Computed values

We ran RPBE on Ag diffusion along the Σ5 (310)[001] symmetric tilt grain boundary in fcc Au (remark: the same calculation in r2SCAN missed its lab check; may depend on the cell's width) and found that its Ag–V pair migration energy along [1-30] (Au sites) is 0.53 eV, its activation energy for migration of the Ag interstitial or interstitialcy along [001] is 0.47 eV and its activation energy for migration of the Ag interstitial or interstitialcy along [1-30] is 0.47 eV.